First-principles data

Task: estimate the PET-MAD-S 1.6 (machine-learned potential) result for BiF₉Sc₂ in Cmmm, No. 65.
Answer: atomic volume 19 A^3/atom

Task: estimate the DFT-PBEsol result for HgZnS2 in P3m1.
Answer: Debye characteristic temperature from elastic data 226.5 K

Task: estimate the rSCAN result for GaPSbY in Pmm2, No. 25.
Answer: electronic DOS in a window of about ±0.2 eV centered on the Fermi energy 0.306 states/eV per atom and ⟨vF⟩ 3.923 10⁵ m/s

Task: estimate the DFT-PBEsol result for hcp iron in P6₃/mmc, No. 194.
Answer: lowest q = 0 optical phonon frequency ν_opt (minus sign if imaginary) 245.5 cm⁻¹